DFT results

formula  symmetry  theory  remark  magnetic moment per atom [μB/atom]
Hf-Ta-Fe compound HfTaFe$_4$  P$\bar{3}$m1, No. 164  r2SCAN  -  1.3
La5AlSi2O13  P21/m  r2SCAN  -  0.0
platinum indium phosphide Pt$_8$In$_2$P  P4/mmm, No. 123  r2SCAN  -  0.0
copper tantalum oxide Cu$_3$Ta$_2$O$_8$  P$\bar{1}$, No. 2  r2SCAN  -  0.0
AgAlSeS  I2$_1$2$_1$2$_1$, No. 24  HSE06  -  0.0
LiGe2Te3  Pnma  r²SCAN+rVV10  -  0.0
LiYMgMoO6  P21  r2SCAN  -  0.0
scandium copper silicide ScCu$_6$Si$_2$  P$\bar{3}$m1, No. 164  r2SCAN  -  0.0
Al4SmSr  No. 216  r2SCAN  4f moments left out  0.0
lanthanum molybdenum oxide LaMoO$_4$  C2/c, No. 15  r²SCANh  -  0.0
radium lead oxide RaPb$_3$O$_4$  P$\bar{6}$2c, No. 190  HSE06  -  0.0
CuIn$_3$P$_2$Te$_2$  P$\bar{4}$m2, No. 115  HSE06  -  0.0
AlCl3  C2/m  r²SCAN+rVV10  -  0.0
Sr2Ca2Bi2O  I4/mmm  HSE06  -  0.0
LaVO4  I41/a  r²SCAN+rVV10  -  0.0
La2NiTiO6  P21/m  r²SCAN+U  -  0.0
BiV5O10  P1  r²SCAN+U  -  0.4
MgNiSiO4  Pnma  r²SCAN+U  -  0.0
holmium hydride Ho$_4$H$_9$  I4/mmm, No. 139  r2SCAN  4f moments left out  0.0
Si$_2$BAs  I$\bar{4}$2d, No. 122  r²SCAN+rVV10  -  0.0
ordered Bi$_2$Se$_{1.5}$S$_{1.5}$  Pmc2$_1$, No. 26  r²SCAN+rVV10  -  0.0
yttrium hafnium nitride YHfN  P$\bar{6}$m2, No. 187  r2SCAN  -  0.0
niobium tungsten silicide Nb$_2$WSi$_2$  P4/mbm, No. 127  r2SCAN  -  0.0
Sr-Pt-Cd compound Sr$_3$Pt$_4$Cd$_7$  C2/m, No. 12  r2SCAN  -  0.0
SnSi$_2$Te$_6$  C2/c, No. 15  r²SCAN+rVV10  -  0.0
Cu-Zn-Ga compound Cu$_2$ZnGa  Fm$\bar{3}$m, No. 225  r2SCAN  -  0.0
thallium tin selenide TlSn$_2$Se$_3$  P$\bar{3}$m1, No. 164  r²SCAN+rVV10  -  0.0
Na$_2$N$_2$F  R$\bar{3}$m, No. 166  r2SCAN  -  0.0
CuIn$_5$Se$_4$S$_4$  P$\bar{4}$2m, No. 111  r²SCAN+rVV10  -  0.0
CeCr$_2$Si$_2$C  P4/mmm, No. 123  r2SCAN  -  0.6
Sc2UO6  P42/mnm  HSE06  -  0.0
monoclinic Sr2CdWO6  -  r2SCAN  -  0.0